DFT results

DFT-HSE06 run on single water molecule incorporated molecularly or as two hydroxyl groups in amorphous InGaZnO₄ with a low density of 4.75 g cm⁻³, at a site beside a void where it rests at charge 0 as two hydroxyls, with O bonded to Zn at 2.08 Å, In at 2.22 Å, Zn at 2.23 Å, and O bonded to Zn at 2.01 Å, In at 2.36 Å, In at 2.37 Å (remark: a learned potential made the glass; not checked against measurements, and a related check on crystals missed; one site in one model) finished: energy as two hydroxyls less that as the whole molecule = -0.47 eV
HISS run on one added water molecule (whole or as two hydroxyls) in amorphous Ga-Zn oxide (Ga:Zn = 1:1), at a site beside a void where it rests at charge 0 as two hydroxyls, with O bonded to Zn at 1.96 Å, Zn at 2.02 Å, Zn at 2.14 Å, and O bonded to Zn at 1.95 Å, Zn at 1.99 Å, Zn at 2.35 Å (remark: a learned potential made the glass; not checked against measurements, and a related check on crystals missed; one site in one model) finished: energy as two hydroxyls less that as the whole molecule = -0.23 eV
DFT-HSE06 run on water molecule taken up intact or as two OH groups by an amorphous oxide of indium, gallium and zinc in the atomic ratio 1:3:2, averaged over sites neighbouring voids (remark: a learned potential made the glass; not checked against measurements, and a related check on crystals missed) finished: energy as two hydroxyls less that as the whole molecule = -0.49 eV
DFT-HSE06 run on a-In₂O₃ + 1 H2O (incorporated molecularly or as 2 OH), at a site beside a void where it rests at charge 0 as two hydroxyls, with O bonded to In at 2.14 Å, In at 2.20 Å, and O bonded to In at 2.15 Å, In at 2.22 Å, In at 2.23 Å (remark: a learned potential made the glass; not checked against measurements, and a related check on crystals missed; one site in one model) finished: energy as two hydroxyls less that as the whole molecule = -0.71 eV
HSE06 (relaxed in HSE06) run on water molecule taken up intact or as two OH groups by an amorphous oxide of indium, gallium and zinc in the atomic ratio 3:1:1, at a site beside a void where it rests at charge 0 as two hydroxyls, with O bonded to In at 2.18 Å, In at 2.25 Å, In at 2.27 Å, and O bonded to In at 2.20 Å, In at 2.21 Å (remark: a learned potential made the glass; not checked against measurements, and a related check on crystals missed; one site in one model) finished: energy as two hydroxyls less that as the whole molecule = -0.33 eV